Calculated properties

compound; symmetry; functional; E_form [eV atom⁻¹]
Sc3Fe7B2; P63/mmc; r²SCAN; -0.26
BCa2Ir; R3m; optB86b-vdW; -0.42
AgAsO2; Pbca; r²SCAN; -0.87
CdMg2Te5Zn2; I-4m2; HSE06; -0.77
C3Hf2Zr2; C2/m; r²SCAN; -0.95
Sr3Ga4O9; P-1; HSE06; -2.41
cubic O8Ti3Zn2; -; HSE06; -2.71
B3Mn2; Cmcm; r²SCAN; -0.35